Within DD-PBE0 on HSE06 geometries, N on the As site adjacent to Se on the As site in GaAs (charge 0, spin 1/2, about Cs symmetry, nucleus: N with 4 Ga at 2.04 to 2.07 Å, part of the defect, 2.04 Å from the atom with the most spin) (remark: this charge is never the stable one; the cell is far too small for this state) is found to have an isotropic hyperfine parameter A_iso of ¹⁴N of 125 MHz, a ¹⁴N anisotropic hyperfine constant b (A∥ = a + 2b) of 0.40 MHz, a ¹⁴N NQCC of -0.15 MHz and a ∫(ρ↑ − ρ↓) dV over the atom's Voronoi cell of 0.059 electrons. Rh(CH2CHCH2)(CO) adsorbed on Si-terminated MnP-structured RhSi(011) (b < a < c) precovered with 15.2 Si nm⁻² (1.58 nm² surface supercell) was studied in RPBE//rev-vdW-DF2 (remark: the same calculation in rev-vdW-DF2 missed its lab check on clean surfaces), where its E_form using solid Rh and CH4, H2O and H2 gases as references equals 4.69 eV. I adsorbed on free-standing single-layer 2H-MoSe2 was studied in HSE06 hybrid DFT (remark: not checked against measurements), where its neutral-state formation energy with the I chemical potential set to elemental solid I equals 0.77 eV. Within GGA-PBEsol, the band of the symmetric Ru-C stretch of CH bonded to two C and Ru (mixed with the skeletal bend at Ru bonded to seven C and O; one mode per cell) at the reacting site before the step O-Ru(C5H5)(CO)2* + H2O → O-Ru(OH)(CO)2* + CpH (earlier: RuCpEt(CO)2 binds at O-H and loses Et as C2H6) on SiO2(101) (α-cristobalite, 4.9 single silanols/nm²) (1.6 nm² supercell) (remark: not checked against measurements; less sure, as it couples to atoms that were held) is found to have an integrated IR absorption intensity per cell, polarised along the surface normal of 3.5 km/mol. P bound to the Al vacancy in AuAl2 (Fm-3m) (P adjacent to 4 Au and 6 Al, including the cost of creating the Al vacancy, relative to gas-phase P2 and pure aluminum) was studied in RPBE on rescaled r²SCAN geometries (remark: not checked against measurements), where its solution energy without ZPE correction equals 0.71 eV and its dissolution energy with r2SCAN zero-point correction equals 0.73 eV. Within rev-vdW-DF2, solid Ti(C15H21N3Si)(NMe2)2 (C15H21N3Si has SMILES Cc1c(C)c(C)[c-]([Si](C)(C)[N-]c2ncccn2)c1C) (molecular solid crystallizing in P21/c, primitive cell containing 8 formula units) is found to have a mean Ti–N bond distance of 1.968 Å, a mean Ti–C bond distance of 2.410 Å, a shortest C···H contact between neighbouring molecules of 2.67 Å, a shortest N···H contact between neighbouring molecules of 2.63 Å and a shortest intermolecular H···H distance of 2.17 Å. Si3H8* → SiH3SiH2SiH2* + H* on a CoSi(100) slab (Co/Si-terminated) with a preadsorbed Cp coverage of 1.9 nm⁻² (1.56 nm² surface supercell) was studied in harmonic transition-state theory on optB88-vdW//rev-vdW-DF2 (remark: the same calculation in rev-vdW-DF2 missed its lab check on clean surfaces' barriers), where its log10 of the reactive sticking coefficient at 300 °C, neglecting site blocking by the layer equals 0.0. Within PBEsol on r²SCAN geometries, one impact of a neutral 35 eV Ar atom on GaN(0001) surface with Cl at three-quarter coverage with respect to the top Ga layer (at normal incidence, aiming point 0.1 Å from the highest-lying atom (Cl), impact line 0.13 Å from Cl 2.1 Å higher than the top and 0.40 Å from Ga at the top, slab temperature 0 K) (remark: not checked against measurements; one trajectory, not a mean; too near zero to tell its sign) is found to have a post-impact energy of the relaxed slab and all species leaving it, kinetic energy excluded, with respect to the original slab and the isolated projectile of 0.01 eV. The band of the Si-O stretch of O bonded to Al and Si (mixed with the Al-O stretch of O bonded to Al and Si; one mode per cell) at the reacting site after the step O-H* + SiMe3(NMe2) → O-SiMe3* + HNMe2 on (OH + H)/AlN(10-10) at full coverage (one OH atop each surface Al, one H atop each surface N) (0.9 nm² supercell) was studied in GGA-PBEsol (remark: the product may have lower forms), where its wave number (harmonic) equals 1004 1/cm. the overall deposition reaction CoH(PF3)4(g) + 2 SiH3N(CH3)2(g) → CoSi2(s) + 4 PF3(g) + 2 CH3NCH2(g) + 9/2 H2(g) was studied in ωB97M-V with measured sublimation enthalpies and rev-vdW-DF2's formation energy of the solid (remark: this method missed its lab check), where its enthalpy change of the reaction at 298 K equals 1.93 eV. A tellurium divacancy in CdTe (lowest-energy configuration for each charge state) was studied in HSE06 hybrid DFT (remark: not checked against measurements), where its lowest eigenvalue of the elastic dipole tensor in charge state 0 (positive for lattice expansion) equals -11.0 eV, its median of the three elastic dipole tensor eigenvalues for the defect with charge 0 (positive when the crystal tends to expand) equals -7.3 eV and its largest principal value of the elastic dipole tensor in charge state 0 (positive for lattice expansion) equals -4.8 eV. Within TASK on r²SCAN+rVV10 geometries, N-doped 2H-MoS2 (P63/mmc) with 2.08% of S sites substituted (7.7×10²⁰ cm⁻³) (layered bulk crystal, periodic neutral dopants, pristine r2SCAN+rVV10 cell, no SOC) (remark: not checked against measurements) is found to have a rigid-band EV − EF of the undoped host at the same hole density of 0.400 eV and an electronic density of states at EF from the undoped band structure, held rigid with the same number of valence band holes of 3.2e+21 per eV per cm³. Within GGA-PBEsol, Fe on Ag's site at the 1/2⟨110⟩ edge dislocation in Ag (Fm-3m) (Burgers vector 1/2⟨110⟩, line along ⟨112⟩, glide plane (111), one defect per 9.9 Å of line) is found to have a shortest bond length of Fe at the dislocation core of 2.66 Å, a Löwdin atomic charge of Fe at the dislocation core of 0.28 e, a Hirshfeld-projected atomic moment of iron at the dislocation core of 2.94 Bohr magnetons, a distance of the lowest-energy site from the dislocation core centre of 5.5 Å and a ΔV/V (Voronoi) of its most favorable site in the clean core of -2.0 %. Substitutional N adjacent to substitutional Sn in Ge (spin magnetic moments of 1 and 0 μB in charge states 0 and -1, respectively) was studied in r2SCAN meta-GGA (remark: this method missed its lab check), where its acceptor ionization energy (−/0) equals 0.33 eV and its acceptor level (−/0) below Ec equals 0.11 eV. An N atom (bonded to C and N, and to Ta of the surface) of intact adsorbed benzotriazole on distorted cubic TaN(100) without adsorbates (surface concentration Γ = 0.65 nm⁻²) was studied in r²SCAN ΔSCF on r²SCAN+rVV10 geometries (remark: not checked against measurements; the thin slab distorts; the surface is metastable, as it has a lower form; the slab is probably too thin, so it may be 0.4 eV off), where its core-level N 1s binding-energy shift (relative to N bonded to N and C in gaseous benzotriazole, after adding the adsorbate-free surface's work function) equals -3.11 eV, its initial-state part of the N 1s shift (relative to N bonded to N and C in gaseous benzotriazole, after adding the adsorbate-free surface's work function) equals -0.13 eV and its final-state (screening) part of the N 1s shift (relative to N bonded to N and C in gaseous benzotriazole, after adding the adsorbate-free surface's work function) equals -2.98 eV. Mn on the Ti site in antiferrodistortive SrTiO3 (charge 0, spin 3/2, about C1 symmetry, nucleus: Sr with 12 O at 2.67 to 2.88 Å, 3.34 Å from the atom with the most spin, mean of 6 alike) was studied in r²SCAN on HSE06 geometries (remark: some of the distortion may be the host's own; its structure isn't quite that of the measured centre; the isotropic part lacks core polarization), where its ⁸⁷Sr Fermi contact constant a equals -0.59 MHz and its axial hyperfine constant b(⁸⁷Sr) (with A∥ = a + 2b) equals -0.09 MHz. The reaction H2O(g) → OH* + H* (dissociative adsorption) at two neighbouring top atoms (bare C and bare C) on diamond (111) (H-terminated apart from the reacting site) (surface cell area 0.88 nm²) was studied in transition-state theory on rev-vdW-DF2//r²SCAN+rVV10 (remark: r2SCAN+rVV10 missed its lab check on barriers; a spin crossing wasn't calculated; a structure isn't fully relaxed; its electronic state is in doubt), where its log10 of the reaction rate per free site in s⁻¹ from the gas at 1 Torr and 700 °C equals 3.7, its log10 of the reaction rate per free site in s⁻¹ from the gas at 1 Torr and 900 °C equals 3.7, its log10 of the reaction rate per free site in s⁻¹ from the gas at 1 Torr and 1100 °C equals 3.8 and its log10 of the rate coefficient in s⁻¹ for crossing the barrier out of the adsorbed state at 700 °C equals 10.9. Within r2SCAN meta-GGA, wurtzite AlN with C on 2.08% of the anion sites and O on 2.08% of the anion sites (stress-free, Al48CN46O cell, uniform polarization reversal through the layered hexagonal structure) (remark: the same calculation in r2SCAN+rVV10 missed its lab check; real films switch at far lower fields) is found to have an intrinsic coercive field from the maximum slope of the switching path, forward of 31.9 MV/cm and a theoretical intrinsic coercivity from the steepest slope of the polarization-reversal path, backward of 32.0 MV/cm. The metal atom (of those within 4 Å) whose 1s level changes most at an O vacancy (charge +2) in InGaZnO4 (amorphous, quench rate = 270 K/ps) was studied in LAK on r²SCAN geometries (remark: such values missed their lab check, which had only other elements; a learned potential made the glass; some sites aren't minima in HSE06; some sites include a lasting rearrangement of the glass), where its mean absolute nuclear quadrupole coupling constant C_Q of indium-115 across 14 sites where that atom is indium equals 285 MHz, its min. absolute ¹¹⁵In QCC (C_Q, 14 In sites) equals 131 MHz, its maximum magnitude of the ¹¹⁵In quadrupolar coupling constant C_Q over 14 In sites equals 494 MHz, its standard deviation (1σ) of the magnitude of the ¹¹⁵In quadrupolar coupling constant C_Q over 14 In sites equals 97 MHz and its mean absolute ¹¹⁵In NQCC (C_Q) for the 8 sites with 5 O in the first coordination shell equals 269 MHz. Within PBEsol on HSE06 geometries, B on the Mg site adjacent to B on the Mg site in MgO (charge -1, spin 1/2, about C2v symmetry, nucleus: Mg with 6 O at 2.05 to 2.20 Å, 2.7 Å from the atom with the most spin, mean of 4 alike) (remark: the isotropic part lacks core polarization) is found to have an isotropic HFCC of magnesium-25 of 0.62 MHz and an axial component b of the ²⁵Mg hyperfine tensor (A∥ = A_iso + 2b) of -0.12 MHz. The reaction H* + H* → H2(g) (recombinative desorption) at two bonded surface atoms (Ga-H and P-H) on otherwise bare GaP(110) surface (1.25 nm² surface cell) was studied in transition-state theory on HSE06-D3(BJ)//r²SCAN+rVV10 (remark: r2SCAN+rVV10 missed its lab check on barriers; a higher saddle may lie on the way), where its lg(k/s⁻¹) for passage through the transition state at 400 °C equals 0.6, its lg(k/s⁻¹) for passage through the transition state at 550 °C equals 2.9 and its lg(k/s⁻¹) for passage through the transition state at 700 °C equals 4.5. the reaction Ru(C6H6)(tmm)* → Ru(CH2C(CH)CH2)(C6H6)* + H* on Ru(0001) precovered with 7.5 CO per nm² (1.59 nm² cell, tmm: trimethylenemethane) was studied in r²SCAN+rVV10//rev-vdW-DF2 (remark: the same calculation in rev-vdW-DF2 missed its lab check on clean surfaces' barriers), where its activation barrier relative to the adsorbed reactant equals 0.43 eV and its change in transition-state energy from the clean surface, with both energies relative to the gas equals -0.30 eV. ZnS (F-43m) ([100] tensile deformation with full transverse and shear relaxation) was studied in r2SCAN meta-GGA (remark: past the first instability in r2SCAN), where its volume strain εV in tension at ε = 32.5% equals 13.6 %, its volume strain εV in tension at ε = 35% equals 15.2 %, its volume strain εV in tension at ε = 37.5% equals 17.0 %, its volume strain εV in tension at ε = 40% equals 18.8 %, its volume strain εV in tension at ε = 42.5% equals 20.5 % and its volume strain εV in tension at ε = 45% equals 22.4 %. gaseous BBr3(PMe3) (name: tribromo(trimethylphosphine)boron) was studied in binary-encounter-Bethe (BEB) theory on G0W0 levels//ωB97X-D3(BJ) (remark: not checked against measurements), where its electron energy E_max at peak ionization cross section equals 63 eV.